DFT (PBEsol) run on Lu2LaIn5Ga4 [Pmm2, #25] finished: unit cell dimension a = 4.405 Å, cell parameter along the b axis = 4.466 Å, cell length c = 13.26 Å
DFT (PBEsol) run on YB6 [Pm-3m, #221], neutral B interstitial (B_i), 28-atom cell finished: D(E) averaged from about 0.4 eV below to about 0.4 eV above E_F = 0.104 states/eV per atom
DFT (LDA) run on (11-20) MgNiO2 surface [R-3m, #166], 9.0 Å film finished: vacuum work function = 4.28 eV
WC run on LiAgAu2 [F222, #22] finished: calculated band gap = 0.00 eV
PW91 run on HfTiSi2 [Pmc21] finished: calculated band gap = 0.00 eV
DFT (PBE) run on BaPbZrSnO6 [F-43m, #216] finished: atomic volume = 14.6 Å3/atom
DFT (PBE) run on Zr2HfSiO8 [Cmmm, #65], vanadium at the Hf position, 1 in 4 (remark: doubtful) finished: largest on-site spin moment = 0.794 Bohr magnetons
hybrid DFT (HSE06) run on Sc2Te3, As at the Te position (As_Te) (6-fold site) in a sheet, 8.33% As finished: calculated width of the largest electronic gap close to E_F = 0.689 eV, calculated ε(lowest unoccupied) − ε(highest occupied) = 0.000 eV
DFT (r2SCAN) run on Al2Ir [P4/mmm, #123], neutral H at an interstitial site (H_i), 24-atom cell, Ir-rich (remark: doubtful: it includes the strain energy of another functional's geometry) finished: formation energy E_f = -0.74 eV
hybrid DFT (HSE06) run on (10-10) Al2S3 surface [R-3c, #167], 5.2 Å film finished: electron affinity (EA) = 3.40 eV
rVV10 run on Bi5SbTe9 [Cm] finished: atomic volume = 35.8 Å3/atom
DFT (PBEsol) run on Heusler NbNi2Al finished: atomic volume = 13.0 Å3/atom
LAK run on B1 MgSe, As at the Se position (As_Se), 1 in 27 finished: total magnetic moment per cell = 1 Bohr magnetons, largest on-site spin moment = 0.269 Bohr magnetons
DFT (PBEsol) run on AuO2, slab model of the (001) surface, about 7 Å thick, with Sb for the outermost Au finished: mean NN distance = 2.044 Å, separation of the outermost nuclei along the surface normal = 5.759 Å, nearest-neighbour distance from a substitution site to the rest of the slab = 2.039 Å
rev-vdW-DF2 run on (001) Ti2GeSi3 surface [P2/c, #13], 8.6 Å film finished: vacuum work function = 4.09 eV
PET-OMat-S (machine-learned potential) run on Ni4As3Bi [Imm2] (remark: doubtful: it relaxed to a cell whose proportions differ from the given one's by over 8%) finished: lowest optical phonon frequency at Γ (imaginary shown as negative) = 60.78 cm⁻¹
DFT (PBEsol) run on PtTe2 [P-3m1], (11-20) surface, 6.1 Å film (remark: doubtful: it includes the strain energy of another functional's geometry) finished: γ_surf = 0.85 J/m2
DFT (PBE) run on LaIrSi3 [I4mm], (100) surface, 8.6 Å film finished: vacuum work function = 4.03 eV
DFT (LDA) run on (010) CdHgZnS3 surface [Imm2, #44], 4.0 Å film finished: mean NN distance = 2.331 Å, separation of the film's two opposite outermost atomic planes = 3.022 Å, shortest nearest-neighbor distance = 2.217 Å
DFT (LDA) run on MoTe4Br [P-1, #2], 2D sheet, 1 layer finished: ionisation energy = 5.26 eV
DFT (PBE) run on (10-10) RbC8 surface [P6/mmm, #191], 4.3 Å film finished: vacuum work function = 4.24 eV
DFT (LDA) run on RuNi2AgAl4 [P4/mmm], neutral Ni-on-Ag antisite, 32-atom cell finished: D(E) averaged from about 0.4 eV below to about 0.4 eV above E_F = 0.448 states/eV per atom
DFT (PBE) run on PdNi, (100) film, about 13 Å thick ({111} on the underlying cubic axes) finished: net spin moment = 0.55 Bohr magnetons per atom
DFT (r2SCAN) run on NaBiCl4 [C2/m] (remark: doubtful) finished: electron effective mass = 0.85 m0